Simulation summary

r²SCAN+D3(BJ)-ATM+SOC gives a nanosheet of Hf2 S8 Sn1 Zr1 (C2/m, No. 12) (2 ML) a hole effective mass (harmonic mean over directions) of 0.361 m_0. PET-MAD-S 1.6+D3(BJ) (machine-learned potential) gives Cs3 H3 K2 Na1 P3 (R3, No. 146) a vt (polycrystal) of 1.774 km s⁻¹ and a θD from elastic constants of 191.8 K. TM predicts that neutral H in an interstitial position (Hᵢ) in Au1 F12 Sb2 (P1̄, No. 2) (supercell size: 30 atoms, reference: pure elements) (remark: doubtful: it includes the strain energy of another functional's geometry) has a ΔEf of -1.25 eV. r²SCAN+rVV10 gives a neutral Mg vacancy (next to 12 Mg, 1 Ni and 1 Sr) in SrMg11Ni (C2/m) (52-atom cell, from the pure elements) (remark: doubtful: it includes the strain energy of another functional's geometry) a ΔEf of 1.03 eV. r2SCAN predicts that Al1 Ga4 Ir1 (I4/mcm, No. 140) has a lattice parameter a of 6.436 Å and a c-axis lattice parameter of 9.610 Å. MGGAC gives the (010) surface of Al2Te3 (Cc) (12.7 Å film) a theoretical energy gap of 1.83 eV. In experiments on bulk Al2Te3 (phase not stated), the band gap is 2.5 eV. LDA predicts that neutral Sc on the Mg site (Sc(Mg)) in Mg2 Ni3 Sc3 (P6₃/mcm, No. 193) (32 atoms/cell) has a mean density of states in a window of roughly ±0.4 eV centred on EF of 0.845 states/eV per atom. PBEsol gives Au3 Ge2(100) surface (P1̄, No. 2) (9.8 Å slab) a mean NN distance of 2.600 Å, a slab thickness d between the centres of the outermost atoms of 8.395 Å and a smallest interatomic separation of 2.566 Å. PBEsol gives the (100) surface of La4CoBi2 (I4/mmm) (12.4 Å film) a work function φ of 2.96 eV. HSE06 predicts that Cl6 Fe1 Fr2 Na1(110) surface (Fm3̄m, No. 225) (14.6 Å slab) has a surface energy of 0.19 J/m². LDA gives Ga1 Mn1 Rh2(110) surface (Fm3̄m, No. 225) (4.2 Å slab) a work function φ of 4.81 eV. r2SCAN gives Ag2 Mg3 Rh1(101̄0) surface (P3̄m1, No. 164) (3.9 Å slab) a mean density of states in a window of roughly ±0.2 eV centred on EF of 0.315 states/eV per atom.